Computed values

r2SCAN+D4 predicts that the (10-10) surface of Na3Sr3Sb2Bi in #189 (slab thickness = 7.1 Å) has an electron affinity of 2.49 eV.

PBEsol gives the (110) surface of HfTi4MoN6 in #12 (slab thickness = 8.6 Å) a work function of 3.18 eV.

r2SCAN+D3(BJ) gives a two-dimensional crystal of PdNb2S3Se3 in #8 (1 ML) a formation energy of -0.83 eV per atom.

HSE06 predicts that Mg2Rh5GaB2 in #127 has a density of states within about 0.4 eV of the Fermi level of 0.215 states/eV per atom.

CHGNet 0.3.0 (machine-learned potential) predicts that CsCo2S2 in #139 has a volume of 20.6 Å³ per atom.

r2SCAN predicts that a phosphorus-for-sulfur substitution (4-fold site) in Sc3S4 in #2 (1 in every 16 substituted) has a density of states within about 0.4 eV of the Fermi level of 0.269 states/eV per atom.

PBEsol gives the (11-20) surface of Sc6ReO12 in #148 (slab thickness = 9.2 Å) an electron affinity of 2.43 eV.

EV93 gives a cadmium-for-silicon substitution in SiN2 in #205 (with 6.25% cadmium) a net spin moment of the cell of 1.998 μB and a largest spin moment on one atom of 0.217 μB.

r2SCAN+D3(BJ) gives a neutral oxygen monovacancy in RbH4VO2F4 in #15 (24-atom cell, μi = μi(pure element)) a formation energy of 3.99 eV.

r2SCAN gives a neutral barium monovacancy in Ba2MgAu4Zn3 in #115 (30-atom host supercell) a mean outward shift of the defect site's first shell of neighbours of -0.057 Å and a largest shift of a host atom of 0.255 Å.

LDA predicts that Mn substituting for Cu in MgCu4Bi in F-43m (1 in 16) has a spin polarisation near the Fermi level of -11.41 %, a net spin moment of the cell of 3.618 μB and a largest spin moment on one atom of 3.371 μB.

MS0 predicts that K2Pb2Ge2O7 in P-3 (remark: doubtful: it includes the strain energy of another functional's geometry) has a formation energy of -1.73 eV per atom.